Computed values

AlPt electrode on ZrO₂ / DFT-r2SCAN (remark: a learned potential made the glass; this method failed a lab check: effective work function on HfO₂) / effective work function 3.99 eV
cubic TiIr₃(110)/cubic TaIr₃(110), fit 3 / r2SCAN+rVV10 / work of separation 7.66 J/m² / shortest distance across 2.69 Å / contact potential 0.692 eV
Ti₄Al₂O (P3̄m1, no. 164) / DFT-r2SCAN / mass that the first step takes up as Mg 4.6 %
cubic In₂O₃(110)/cubic Lu₂O₃(110) junction / r2SCAN+rVV10 with HSE06 band edges / valence offset (film less substrate) -0.0338 eV / conduction offset (film less substrate) -3.15 eV
cubic MgSe(100)/tetragonal Bi₂O₂Se(101) / r2SCAN+rVV10 / work of separation 0.491 J/m² / shortest distance across 1.98 Å / interface dipole 0.911 eV
P63/mmc Lu(0001) on R-3c Al2O3(0001) / r2SCAN+rVV10 (remark: this method failed a lab check: work of separation) / work of separation 2.44 J/m²
Pm-3m BaSnO3(110) on P2/c ScNbO4(110) / r2SCAN+rVV10 with HSE06 band edges / valence offset (film less substrate) 0.206 eV / conduction offset (film less substrate) -2.35 eV
cubic YH₂(110)/rock-salt MgO(100) / r2SCAN+rVV10 / shortest distance across 2.42 Å / interface dipole 0.227 eV
V3Si on ZnS(001) / r2SCAN with HSE06 band edges (remark: this method failed a lab check: a barrier's change between two contacts on one III–V crystal; this method failed a lab check: a barrier's change between two nitrides or other such compounds on Si or Ge) / electron barrier 1.37 eV / hole barrier 1.99 eV
F-43m CuI(110) on P-4m2 CdZnTe2(001) [zincblende (100)] / r2SCAN+rVV10 with HSE06 band edges / valence offset (film less substrate) -0.189 eV / conduction offset (film less substrate) 0.837 eV
rhombohedral MoS₂(0001)/cubic Si(110), fit 3 / r2SCAN+rVV10 / work of separation 0.212 J/m² / shortest distance across 2.48 Å / interface dipole 0.0450 eV
CaZrO₃ (R3̄, no. 148), start: r²SCAN / GW (G₀W₀@r2SCAN) / calculated band gap 7.35 eV
Sr₇Sn₃O₂ (Cmmm, no. 65) / DFT-r2SCAN / density 4.88 g/cm³ / energy above competing phases 99 meV/atom / cohesive energy 3.78 eV/atom / states at Fermi level 0.35 per eV per atom
tetragonal MoO₂(100)/tetragonal ZrO₂(001), fit 2 / r2SCAN+rVV10 (remark: this method failed a lab check: work of separation) / work of separation 1.74 J/m²
cubic KMgF₃(100) contacted by tetragonal TiAlN₂(001) [rock salt (100)] / r2SCAN+rVV10 with HSE06 band edges (remark: this method failed a lab check: a barrier's change between two metals on one substrate) / electron barrier 1.57 eV / hole barrier 8.23 eV
Ti₆SnN₃ (Cmc2₁, no. 36) / DFT-r2SCAN / net magnetic moment 0.00 μB per atom
rhombohedral Ba₂BiSbO₆(112̄0)/hexagonal MoSe₂(0001) / r2SCAN+rVV10 / work of separation 0.351 J/m² / shortest distance across 2.96 Å / interface dipole -0.160 eV
cubic ZnS(110)/tetragonal MgH₂(110) junction, fit 2 / r2SCAN+rVV10 with HSE06 band edges / valence offset (film less substrate) 1.31 eV / conduction offset (film less substrate) -0.161 eV
rhombohedral RbNdSe₂(101̄4)/rhombohedral Al₂O₃(112̄3) / r2SCAN+rVV10 / work of separation 1.39 J/m² / shortest distance across 2.36 Å / interface dipole -0.382 eV
MgIn₂SnN₄ (Pmn2₁, no. 31), (120) surface / DFT-r2SCAN / surface energy 1.58 J/m²
ZrSe₂ monolayer on a TaS₂ electrode / r2SCAN+rVV10 / unrelaxed work of separation 0.267 J/m² / spacing 3.31 Å / work function of the contact 6.13 eV / change of vacuum level on adding the sheet -0.179 eV
a-SiO₂/a-HfO₂ heterostructure with a ternary oxide interlayer of 50 cation% Al and 50 cation% Y / DFT-r2SCAN (remark: a learned potential made the glass) / threshold shift -0.181 V / added thickness 2.25 Å / energy per cation from its crystalline oxide 0.143 eV
orthorhombic LaGaO₃ (Pnma, no. 62) / DFT-r2SCAN / density 7.21 g/cm³ / energy above competing phases -16 meV/atom / cohesive energy 6.02 eV/atom [measured: density 7.208 g/cm³ (perovskite, from unit-cell volume)]
Fm-3m Au(111) on Pnma NdRhO3(100) / r2SCAN+rVV10 (remark: this method failed a lab check: work of separation) / work of separation 1.30 J/m²
In0.4375Ga0.5625As/AlP on GaAs(001) / HSE06 + spin-orbit coupling / electron barrier from the first layer into the second 0.0342 eV / hole barrier from the first layer into the second 1.09 eV / calculated first layer's gap 0.760 eV / calculated second layer's gap 1.89 eV
Na₂ZnSiS₄ (I4̄, no. 82) / DFT-r2SCAN / net magnetic moment 0.00 μB per atom
Ba₃Ir electrode on HfO₂ / DFT-r2SCAN (remark: a learned potential made the glass; this method failed a lab check: effective work function on HfO₂) / effective work function 3.21 eV
Bi₂Se₃/GeH van der Waals heterostructure / HSE06 with r2SCAN's spin-orbit shift (remark: unreliable, as it has next to no gap) / calculated lower sheet's gap 1.95 eV / calculated upper sheet's gap 0.915 eV
F-43m AlP(110) on Pn-3m SiC2N4(110) / r2SCAN+rVV10 with HSE06 band edges / valence offset (film less substrate) 1.57 eV / conduction offset (film less substrate) -1.73 eV
tetragonal ZrO₂(100)/monoclinic Lu₂SiO₅(201̄) / r2SCAN+rVV10 / work of separation 1.61 J/m² / shortest distance across 2.00 Å / interface dipole -0.760 eV
Fm-3m NaCl(100) on F-43m ZnTe(110), fit 2 / r2SCAN+rVV10 / work of separation 0.155 J/m² / shortest distance across 2.46 Å / interface dipole -0.431 eV
rhombohedral Cs₂O(0001)/tetragonal Sr₄As₂O(001) / r2SCAN+rVV10 / work of separation 0.254 J/m² / shortest distance across 3.87 Å / interface dipole -0.468 eV